First-principles data

Compound  System  Functional  Remark  Result
gaseous Sn(SiMe3)Cl3  name: trichloro(trimethylsilyl)tin  G0W0@ωB97X-D3(BJ)//ωB97X-D3(BJ)  not checked against measurements  binding energy of occupied level 14 (counted from the highest, with levels of like energy grouped) 24.3 eV; binding energy of occupied level 15 (counted from the highest, with levels of like energy grouped) 25.1 eV
gaseous ZnEt2(OMe2)  name: (dimethyl ether)diethylzinc  G0W0@ωB97X-D3(BJ)//ωB97X-D3(BJ)  not checked against measurements  binding energy of occupied level 14 (counted from the highest, with levels of like energy grouped) 15.6 eV; binding energy of occupied level 15 (counted from the highest, with levels of like energy grouped) 15.6 eV; binding energy of occupied level 16 (counted from the highest, with levels of like energy grouped) 16.9 eV; binding energy of occupied level 17 (counted from the highest, with levels of like energy grouped) 17.0 eV; binding energy of occupied level 18 (counted from the highest, with levels of like energy grouped) 19.3 eV; binding energy of occupied level 19 (counted from the highest, with levels of like energy grouped) 19.5 eV
gaseous InH2(NHtBu)  name: (tert-butylamido)dihydridoindium  G0W0@ωB97X-D3(BJ)//ωB97X-D3(BJ)  not checked against measurements  binding energy of occupied level 14 (counted from the highest, with levels of like energy grouped) 24.2 eV; binding energy of occupied level 15 (counted from the highest, with levels of like energy grouped) 24.5 eV; binding energy of occupied level 16 (counted from the highest, with levels of like energy grouped) 27.0 eV
gaseous MgCp(NHtBu)  name: (tert-butylamido)(cyclopentadienyl)magnesium  G0W0@ωB97X-D3(BJ)//ωB97X-D3(BJ)  not checked against measurements  binding energy of occupied level 14 (counted from the highest, with levels of like energy grouped) 17.9 eV; binding energy of occupied level 15 (counted from the highest, with levels of like energy grouped) 22.1 eV; binding energy of occupied level 16 (counted from the highest, with levels of like energy grouped) 22.5 eV; binding energy of occupied level 17 (counted from the highest, with levels of like energy grouped) 23.1 eV; binding energy of occupied level 18 (counted from the highest, with levels of like energy grouped) 26.4 eV; binding energy of occupied level 19 (counted from the highest, with levels of like energy grouped) 27.0 eV
gaseous GaMe3(PMe3)  name: trimethyl(trimethylphosphine)gallium  G0W0@ωB97X-D3(BJ)//ωB97X-D3(BJ)  not checked against measurements  binding energy of occupied level 14 (counted from the highest, with levels of like energy grouped) 23.8 eV; binding energy of occupied level 15 (counted from the highest, with levels of like energy grouped) 25.0 eV
gaseous GaH2(NiPr2)  name: (diisopropylamido)dihydridogallium  G0W0@ωB97X-D3(BJ)//ωB97X-D3(BJ)  not checked against measurements  binding energy of occupied level 14 (counted from the highest, with levels of like energy grouped) 18.2 eV; binding energy of occupied level 15 (counted from the highest, with levels of like energy grouped) 19.8 eV; binding energy of occupied level 16 (counted from the highest, with levels of like energy grouped) 22.3 eV; binding energy of occupied level 17 (counted from the highest, with levels of like energy grouped) 23.0 eV; binding energy of occupied level 18 (counted from the highest, with levels of like energy grouped) 25.1 eV; binding energy of occupied level 19 (counted from the highest, with levels of like energy grouped) 25.3 eV